SrLaNO in R3m by r²SCAN => ε(0) 39.2
CsK2Br3 in Immm by r²SCAN => ε(0) 5.8
cesium hydrosulfide in P2_1/m, constrained to the CsHSe lattice by r²SCAN+D3(BJ)-ATM => ε(0) 7.4
MgCd3SeTe3 in Pm by GGA-PBEsol (remark: doubtful) => ε(0) 10.8
Ra2ZnF6 in P-3m1, on the lattice of Ba2ZnF6 by r²SCAN => ε(0) 9.8
Sc3In3GaN7 in R3m, +0.5% biaxial strain in the (0001) plane by GGA-PBEsol (remark: doubtful) => ε(0) 55.5
AlPSe4 in I-4 by GGA-PBEsol => ε(0) 10.0
potassium tellurite in P321 by GGA-PBEsol => ε(0) 7.7
BeZn4SSe4 in R3m, constrained to the BeCd4SSe4 lattice by r²SCAN => ε(0) 13.5
Ga3B2P5 in Imm2 by GGA-PBEsol (remark: doubtful) => ε(0) 12.2
ordered Mg0.5Hg0.5Se in R-3m by SG4 (remark: doubtful) => ε(0) 9.8
CaMg2PAs in P3m1 by GGA-PBEsol => ε(0) 15.3
Ba2AgN in R3m by GGA-PBEsol (remark: doubtful) => ε(0) 29.1
sodium indate in P6_3/mmc, constrained to the NaYO2 lattice by GGA-PBEsol => ε(0) 15.7
FrBe2BO3F2 in R32, biaxial ε∥ = +2%, (0001) plane by GGA-PBEsol => ε(0) 5.7
Cs4TlCl5 in I4, uniaxial ε_[100] = +2.4%, ε⊥ = 0 by GGA-PBEsol => ε(0) 11.4
strontium dialuminate in C2/c, (001) biaxial strain, ε∥ = +2%, ε⊥ = 0 by GGA-PBEsol => ε(0) 8.5
ZnC4H4O4 in C2 by r²SCAN => ε(0) 3.9
BaSr2CaTe4 in P2/m, biaxial ε∥ = +1%, (100) plane by GGA-PBEsol => ε(0) 13.2
indium arsenate in Cmcm by GGA-PBEsol => ε(0) 10.5
CsNa2F3 in Immm by r²SCAN => ε(0) 6.4
ordered GaP0.75As0.25 in P3m1, biaxial ε∥ = +1%, (11-20) plane by GGA-PBEsol (remark: doubtful) => ε(0) 13.1
InGaV2O8 in C2/m by r²SCAN => ε(0) 9.7
ZnSc2ZrN4 in I-4 by GGA-PBEsol => ε(0) 13.1
Na4GaI5 in I4/m by GGA-PBEsol => ε(0) 11.1
Cs2CoS2F in P-3m1, +2.25% uniaxial strain along [0001] by r²SCAN => ε(0) 11.1
Be3Zn2S5 in R3m by GGA-PBEsol => ε(0) 8.1
La2Sr2S3OCl2 in Pm by GGA-PBEsol => ε(0) 8.1
ZnHfO3 in R-3 by r²SCAN => ε(0) 19.7
zinc blende aluminum phosphide, [110], [001] shear strain component = +4.5% by GGA-PBEsol => ε(0) 10.6; vs experiment: unstrained AlP (F-43m): static permittivity 9.8 (300 K)
AlPS2TeSe in P1 by r²SCAN => ε(0) 8.2
Li6PO5Br in F-43m, constrained to the Li6PO5Cl lattice by GGA-PBEsol => ε(0) 9.5